First-principles data

1. GaAs (F-43m) with C on 6.25% of the As sites (1.4×10²¹ cm⁻³), periodic array of neutral dopants, at the undoped r2SCAN lattice: r²SCAN mean stress-free linear lattice strain -1.218 %, fractional lattice constant change divided by dopant number density -8.87 Å3
2. Si₃Ge:N (P-4m2, [N] = 7.5×10²⁰ cm⁻³, 2.08% of Si sites), ordered alloy, periodic array of neutral dopants, site beside 4 Si, at the undoped r2SCAN lattice, site symmetry m: r²SCAN (remark: not checked against measurements) mean stress-free linear lattice strain -0.448 %, (c − c₀)/c₀ expected on cell optimisation -0.514 %, lattice strain ε_⊥c for an unconstrained cell -0.415 %, fractional lattice constant change divided by dopant number density -5.95 Å3, calculated strain-induced band-gap shift (dopant lattice strain only) -0.025 eV